Computed values

Compound & System & Functional & Remark & Result \\
\hline
α-cristobalite SiO2(101) with 4.9 single silanols per nm² & band of the O-H stretch of weakly hydrogen-bonded OH bonded to Si (the higher in wavenumber of 2 such; 2 modes per cell) at the reacting site before the step O-H* + Hf(MeCp)2Me(OMe) → O-Hf(MeCp)2Me* + MeOH, 1.6 nm² cell & r2SCAN+rVV10 & such values missed their lab check in r2SCAN+rVV10 & harmonic vibrational frequency (intensity-weighted average) 3772 cm⁻¹; harmonic wavenumber with deuterium substituted for hydrogen 2747 cm⁻¹ \\
β-Si$_{3}$N$_{4}$(0001) with NH$_{2}$ and NH coverages of 6.0 and 6.0 nm⁻² & band of the twist of CH2 bonded to two C (mixed with the twist of CH2 bonded to C and Si; one mode per cell) at the reacting site after the step N-H* + Si(nPr)(OMe)3 → N-Si(nPr)(OMe)2* + MeOH, 1.5 nm² supercell & DFT (PBEsol) & such values missed their lab check in r2SCAN+rVV10; the product may have lower forms & harm. freq. 1271 cm⁻¹ \\
H–Si(100)(2×1) with one Si–H bond per dimer atom & band of the umbrella of CH3 bonded to C (4 modes per cell) at the reacting site after the step Si-H* + Ir(acac)3 → Si-Ir(acac)2* + Hacac, 1.2 nm² supercell & DFT (PBEsol) & the product may have lower forms & harmonic vibrational frequency (intensity-weighted average) 1318 cm⁻¹ \\
a-InGaZnO$_{4}$ terminated by OH at an areal density of 6.9 nm⁻² & band of the bend of OH bonded to Ga (mixed with the rock of CH3 bonded to Si; one mode per cell) at the reacting site after the step O-H* + SiMe3(NMe2) → O-SiMe3* + HNMe2, 1.2 nm² supercell & DFT (PBEsol) & such values missed their lab check in r2SCAN+rVV10; one small patch, and a learned potential made the glass; the product may have lower forms & harm. freq. 834 cm⁻¹ \\
Ir(111) surface with a (2×2) overlayer of O in fcc hollows at 0.25 ML coverage & band of the antisymmetric Ru-C stretch of CH bonded to two C and Ru (mixed with the symmetric Ir-C stretch of CH bonded to two C and Ir; skeletal bend at CH bonded to two C and Ru; 2 modes per cell) at the reacting site after the step RuCp2 → Ru(C5H5)* + C5H5*, 1.0 nm² supercell & rev-vdW-DF2 & such values missed their lab check in r2SCAN+rVV10; the product may have lower forms & harmonic vibrational frequency (intensity-weighted average) 348 cm⁻¹ \\